{"compound": "4H-zinc sulfide", "space_group": "P6_3mc", "system": "antimony at the zinc position (SbZn) (site 1 of 2), 1 in 16", "method": "PBE0", "calculated largest E_g near the Fermi energy [eV]": 1.510, "calculated ε(lowest unoccupied) − ε(highest occupied) [eV]": 0.000, "M_tot per cell [Bohr magnetons]": 1, "maximum atom-resolved spin moment [Bohr magnetons]": 0.290, "measured": "undoped ZnS (4H, P63mc): band gap 3.85 eV"}
{"compound": "tetragonal Pt3Te2", "space_group": "I4/mmm", "system": "free-standing 2D crystal, 2 layers", "method": "PBE+D3(BJ)", "calculated energy gap [eV]": 0.00}
{"compound": "tetragonal TiVMnFe", "space_group": "P4mm", "system": "(1 1 0)-oriented surface, 4.1 Å film", "method": "DFT-PBEsol", "remark": "doubtful", "average nearest-neighbour interatomic distance [Å]": 2.281, "film thickness t from the outermost nuclear positions [Å]": 2.179, "closest atom–atom distance [Å]": 2.232}
{"compound": "hexagonal PtTe", "space_group": "P6_3/mmc", "system": "(10-10)-oriented surface, 18.3 Å film", "method": "DFT-PBEsol", "γ_surf [J m-2]": 0.51}
{"compound": "L12 LaTl3", "method": "DFT-PBEsol", "average DOS within approximately ±0.2 eV of the Fermi level [states/eV per atom]": 0.488}
{"compound": "orthorhombic W3GeSi5", "space_group": "Fmm2", "method": "PET-OMAD-S (machine-learned potential)", "E_f [eV atom⁻¹]": -0.36}
{"compound": "orthorhombic SnSi3O8", "space_group": "Immm", "system": "gallium at the silicon position (GaSi) (6-fold site), 1 in 12", "method": "DFT-PBE", "unit cell dimension a [Å]": 5.725, "b [Å]": 6.165, "c-axis lattice parameter [Å]": 6.361, "average bond length at the dopant site (6 nearest neighbors) [Å]": 1.977, "volumetric strain based on volume per atom [%]": 1.976}
{"compound": "cubic VMn", "space_group": "Pm-3m", "system": "(1 1 0)-oriented surface, 6.1 Å film", "method": "DFT (LDA)", "remark": "doubtful", "vacuum work function [eV]": 5.13}
{"compound": "hexagonal IrCu", "space_group": "P-6m2", "system": "neutral hydrogen interstitial defect (H(i)), 36-atom cell", "method": "DFT-PBEsol", "average DOS within approximately ±0.4 eV of the Fermi level [states/eV per atom]": 1.049}
{"compound": "monoclinic Zn5S3Te2", "space_group": "C2", "system": "(1 0 0)-oriented surface, 17.8 Å film", "method": "DFT (r2SCAN)", "remark": "doubtful: it includes the strain energy of another functional's geometry", "γ_surf [J m-2]": 0.76}
{"compound": "rhombohedral Sn2GeSi", "space_group": "R3m", "method": "optB86b-vdW", "remark": "doubtful: it includes the strain energy of another functional's geometry", "E_f [eV atom⁻¹]": 0.09}
{"compound": "orthorhombic Ta2WSi6", "space_group": "C222", "system": "(0 0 1)-oriented surface, 13.1 Å film", "method": "DFT-PBEsol", "average DOS within approximately ±0.2 eV of the Fermi level [states/eV per atom]": 0.574}
{"compound": "Ba2ZrTiO6", "space_group": "P4mm", "method": "DFT (r2SCAN)", "cell volume per atom [Å3/atom]": 14.0}
{"compound": "tetragonal indium monotelluride", "space_group": "I4/mcm", "system": "(1 0 1)-oriented surface, 8.1 Å film", "method": "DFT-PBEsol", "EA [eV]": 4.07}
{"compound": "rhombohedral HfTaC2", "space_group": "R-3m", "method": "DFT-PBE", "unit cell dimension a [Å]": 3.217, "c-axis lattice parameter [Å]": 15.83}
{"compound": "CdAl2S4", "space_group": "I41/amd", "system": "Zn substituting for Cd, 1 in 4", "method": "DFT-PBEsol", "remark": "doubtful", "substitution energy E_sub [eV]": -0.39}
{"compound": "orthorhombic YAlSi", "space_group": "Cmcm", "system": "(1 0 0)-oriented surface, 6.0 Å film", "method": "DFT-PBEsol", "vacuum work function [eV]": 3.49}
{"compound": "wurtzite zinc oxide", "system": "(10-10)-oriented surface, 8.4 Å film", "method": "DFT-PBEsol", "average nearest-neighbour interatomic distance [Å]": 1.900, "film thickness t from the outermost nuclear positions [Å]": 6.569, "closest atom–atom distance [Å]": 1.844}
{"compound": "orthorhombic Ta3Hf3Sb2", "space_group": "Pmm2", "method": "SevenNet-l3i5 (machine-learned potential)", "Voigt–Reuss–Hill shear modulus [GPa]": 50.86, "polycrystalline Young's modulus (Hill) [GPa]": 137.1, "ω_max(Γ) of the simulation cell [cm^-1]": 178.0}
{"compound": "tetragonal manganese distannide", "space_group": "I4/mcm", "system": "(1 0 1)-oriented surface, 6.2 Å film", "method": "DFT-PBEsol", "average nearest-neighbour interatomic distance [Å]": 2.655, "film thickness t from the outermost nuclear positions [Å]": 4.760, "closest atom–atom distance [Å]": 2.591}
{"compound": "osbornite (titanium nitride)", "system": "(0 0 1)-oriented surface, 14.9 Å film", "method": "WC", "vacuum work function [eV]": 2.96, "measured": "TiN (Fm-3m): work function 3.75 eV"}
{"compound": "GeBiSbTe4", "space_group": "R3m", "system": "sheet, 2 layers", "method": "optB88-vdW", "remark": "doubtful", "IP [eV]": 4.96}
{"compound": "hexagonal W2Mo3C5", "space_group": "P-6m2", "system": "neutral tungsten-site vacancy (VW), 40-atom cell", "method": "DFT-PBE", "average DOS within approximately ±0.4 eV of the Fermi level [states/eV per atom]": 0.254}
{"compound": "orthorhombic Ti2CTe2", "space_group": "Fmmm", "method": "rev-vdW-DF2", "unit cell dimension a [Å]": 5.847, "b [Å]": 5.848, "c-axis lattice parameter [Å]": 13.08, "mass density [g/cm³]": 5.390, "average nearest-neighbour interatomic distance [Å]": 2.381, "average distance between Te and its 4 nearest neighbours [Å]": 2.850}
{"compound": "orthorhombic Cd3SSe2", "space_group": "Immm", "system": "(0 0 1)-oriented surface, 11.8 Å film", "method": "DFT (r2SCAN)", "EA [eV]": 5.05}
{"compound": "tetragonal Y3Au2", "space_group": "P4/mbm", "system": "(1 0 0)-oriented surface, 12.1 Å film", "method": "DFT-PBEsol", "average nearest-neighbour interatomic distance [Å]": 2.911, "film thickness t from the outermost nuclear positions [Å]": 9.975, "closest atom–atom distance [Å]": 2.861}
{"compound": "tetragonal InGaAl2N4", "space_group": "P-42m", "system": "mercury at the aluminum position (HgAl), 1 in 8", "method": "DFT (LDA)", "remark": "doubtful: the moment doesn't fit the electron count, so bands are partly filled on this k-mesh", "M_tot per cell [Bohr magnetons]": 0.765, "maximum atom-resolved spin moment [Bohr magnetons]": 0.117}
{"compound": "monoclinic aluminum monoselenide", "space_group": "C2/m", "system": "free-standing 2D crystal, 1 layer", "method": "GLLB-SC", "average electron effective mass [m_0]": 0.37}
{"compound": "orthorhombic titanium monosilicide", "space_group": "Cmmm", "method": "AM05", "average DOS within approximately ±0.2 eV of the Fermi level [states/eV per atom]": 0.564}
{"compound": "triclinic Li4Sn3GeN4O4", "space_group": "P1", "method": "DFT-PBEsol", "average distance between Ge and its 4 nearest neighbours [Å]": 1.845}
{"compound": "tetragonal Mn3Zn2Al", "space_group": "P4/mmm", "system": "(1 1 0)-oriented surface, 5.8 Å film", "method": "DFT-PBE", "vacuum work function [eV]": 4.29}
{"compound": "tetragonal Zn5S4Te", "space_group": "I-4m2", "method": "HSEsol", "calculated energy gap [eV]": 2.01}